DFT results

HfPbO3 [P4/mbm, #127] by a calculation of effective masses (r²SCAN on HSE06's structure, without spin-orbit coupling) → average effective mass of holes with the r²SCAN functional 1.00 m_e, electron density-of-states effective mass 0.51 m_e, lightest principal electron mass 0.28 m_e, largest principal value of the conduction-band effective mass tensor 0.43 m_e, interband spacing to the next-higher band at the electron band edge 0.00 eV, valence-band DOS effective mass 1.04 m_e
Zn2Sr2SbAs3 [Imm2, #44] by r²SCAN+rVV10 → ρ 5.70 g/cm³, cohesive energy 3.22 eV per atom, density of states at the Fermi level 0.023 per eV per atom
Ba9H4F14 [I4mm, #107] by HSE06 → calculated minimum direct band gap 4.98 eV
Si2As6O7 [R-3, #148] by r²SCAN with independent particles and HSE06's gap, at long wavelengths → Δn(ω→0) in the IPA 0.302, static refractive index in the independent-particle approximation 1.99
CsBrF2 [P4/mmm] by HSE06 → calculated minimum direct band gap 4.33 eV, ρ 3.77 g/cm³, decomposition energy ΔEd (compound minus competing phases) 40 meV per atom
Lu4Se5 [I4/m, #87] by r2SCAN → spectral width of the transparent region above the lowest plasmon frequency 0.65 eV, hyperbolic bandwidth 0.00 eV, chroma C* 22, color coordinate L* 37, a* (CIE 1976 L*a*b*) 2, CIE b* -22
K16O9 [Immm, #71] by r2SCAN → formation energy per atom -1.2 eV per atom
Ba2BiScO6 [Fm-3m] by mBJ → calculated mBJ band gap indirectness (E_dir − Eg) 0.04 eV
Hg3As4O12 [P-31m, #162] by r²SCAN+rVV10 → magnetic moment 0.0 μB/atom
NbAgRb2Se4 [Fddd, #70] by r²SCAN+rVV10 → formation energy per atom -1.1 eV per atom
Cd3Pd [I4/mmm, #139] by r2SCAN → hyperbolic bandwidth 0.00 eV, chroma C* 4, color coordinate L* 85, a* (CIE 1976 L*a*b*) 1, CIE b* 4, smallest principal value of ħω_p 6.14 eV
La3P2 [Immm, #71] by r²SCAN+rVV10 → calculated energy band gap 0.0 eV
TlAgZnTe2 [I-4m2] by r²SCAN+rVV10 → lowest optical phonon frequency -22 cm^-1, maximum zone-center phonon frequency with LO-TO splitting 169 cm^-1
ZnHf7 [Cmm2, #35] by r2SCAN → ρ 12.78 g/cm³, cohesive energy 5.74 eV per atom, density of states at the Fermi level 0.758 per eV per atom
SrLiSb [P-6m2, #187] by LDA → ρ 4.49 g/cm³
AlBeRe3Si4 [Cm, #8] by r2SCAN → ρ 10.30 g/cm³, cohesive energy 5.87 eV per atom
IrThSb [F-43m, #216] by r2SCAN (remark: without LO-TO splitting) → ω_max(Γ) 151 cm^-1
As4S4 [I-42m, #121] by r²SCAN+D4 → formation energy per atom -0.1 eV per atom [observed: AsS (realgar (β)): formation enthalpy -30.9 kJ/mol (298 K)]
Sn4Sb3 [R-3m, #166] by r2SCAN → intrinsic resistivity at 300 K 18 μΩ-cm
delafossite RhAgO2 by r2SCAN → rigidity modulus 39 GPa, modulus of elasticity 110 GPa
2H-WS2 by r²SCAN+rVV10 → E_exf per unit area 22.6 meV Å⁻²
Sn3SeS2 [P2_13, #198] by r2SCAN → optical dielectric constant 10.16, lowest optical phonon frequency at Γ 42 cm^-1, maximum zone-center phonon frequency with LO-TO splitting 285 cm^-1
Ruddlesden-Popper SnSr2O4 [I4/mmm, #139] by HSE06 → V/N 15 Å³ per atom
Ba2Au2GeSi [P-6m2] by r2SCAN → formation energy per atom -0.7 eV per atom